formula  space group  method  m_e* [m0]
K2PuF6  Immm  r2SCAN meta-GGA  15.00